Simulation summary

Q: What does r2SCAN give for a F–Sc defect pair (F_C–Sc_Si) in 4H-silicon carbide (lowest-energy structure taken separately for each charge) (remark: not checked against measurements)?
A: The lowest eigenvalue of the elastic dipole tensor in charge state 0 (positive for lattice expansion) is 3.5 eV, the intermediate eigenvalue of the elastic dipole tensor in charge state 0 (positive for lattice expansion) is 12.8 eV and the P1 in the 0 charge state (elastic dipole principal values ordered P1 ≥ P2 ≥ P3, positive for dilatation of the crystal) is 37.5 eV.

Q: What does r2SCAN give for a N–Zn defect pair (N_O–Zn_Cu) in cuprite (cuprous oxide) (lowest-energy structure taken separately for each charge) (remark: not checked against measurements)?
A: The lowest eigenvalue of the elastic dipole tensor in charge state 0 (positive for lattice expansion) is 0.8 eV, the intermediate eigenvalue of the elastic dipole tensor in charge state 0 (positive for lattice expansion) is 0.8 eV and the P1 in the 0 charge state (elastic dipole principal values ordered P1 ≥ P2 ≥ P3, positive for dilatation of the crystal) is 1.4 eV.

Task: estimate the DD-r2SCAN result for a C–Sr defect pair (C_O–Sr_Hf) in ordered Hf0.5Zr0.5O2 in Pc (atomically ordered alloy, global-minimum geometry for each charge state q) (remark: not checked against measurements).
Answer: lowest eigenvalue of the elastic dipole tensor in charge state 0 (positive for lattice expansion) 16.5 eV, intermediate eigenvalue of the elastic dipole tensor in charge state 0 (positive for lattice expansion) 24.5 eV and P1 in the 0 charge state (elastic dipole principal values ordered P1 ≥ P2 ≥ P3, positive for dilatation of the crystal) 37.4 eV

Q: What does DD-r2SCAN give for a B–Bi defect pair (B_Si–Bi_Si) in diamond cubic silicon in Fd-3m (lowest-energy structure taken separately for each charge)?
A: The lowest eigenvalue of the elastic dipole tensor in charge state 0 (positive for lattice expansion) is -1.6 eV, the intermediate eigenvalue of the elastic dipole tensor in charge state 0 (positive for lattice expansion) is -1.6 eV and the P1 in the 0 charge state (elastic dipole principal values ordered P1 ≥ P2 ≥ P3, positive for dilatation of the crystal) is 0.5 eV.

Q: What does DD-r2SCAN give for Be on B's site next to C on B's site in BN in F-43m (in its lowest form at each charge) (remark: the pair may not be bound; not checked against measurements)?
A: The lowest principal value of the force dipole tensor at defect charge q = -2, Fermi level at the top of the valence band (positive when it dilates the crystal) is 6.7 eV, the median eigenvalue of Pij for q = -2 and EF = Ev (positive = lattice expansion) is 14.9 eV and the highest principal component of the elastic dipole tensor, P_max (charge state -2, Fermi level at the valence band maximum, positive for expansion of the host) is 29.1 eV.

Task: estimate the DD-r2SCAN result for a Ca–H defect pair (Ca_Ga–H_i) in wurtzite gallium nitride in P6_3mc (lowest-energy structure taken separately for each charge) (remark: not checked against measurements).
Answer: lowest eigenvalue of the elastic dipole tensor in charge state 0 (positive for lattice expansion) 14.7 eV, intermediate eigenvalue of the elastic dipole tensor in charge state 0 (positive for lattice expansion) 17.5 eV and P1 in the 0 charge state (elastic dipole principal values ordered P1 ≥ P2 ≥ P3, positive for dilatation of the crystal) 18.4 eV

Task: estimate the DD-r2SCAN result for a Te–vacancy defect pair (Te_As–V_In) in CuAu-type In0.5Ga0.5As (atomically ordered alloy, global-minimum geometry for each charge state q) (remark: not checked against measurements).
Answer: lowest principal value of the force dipole tensor at defect charge q = -1, Fermi level at the top of the valence band (positive when it dilates the crystal) -12.1 eV, median eigenvalue of Pij for q = -1 and EF = Ev (positive = lattice expansion) -5.3 eV and highest principal component of the elastic dipole tensor, P_max (charge state -1, Fermi level at the valence band maximum, positive for expansion of the host) -1.2 eV

Task: estimate the DD-r2SCAN result for substitutional Ti on the Al site (Ti_Al) in zincblende aluminum arsenide in F-43m (lowest-energy structure taken separately for each charge) (remark: not checked against measurements).
Answer: lowest eigenvalue of the elastic dipole tensor in charge state 0 (positive for lattice expansion) 2.4 eV, intermediate eigenvalue of the elastic dipole tensor in charge state 0 (positive for lattice expansion) 2.4 eV and P1 in the 0 charge state (elastic dipole principal values ordered P1 ≥ P2 ≥ P3, positive for dilatation of the crystal) 3.9 eV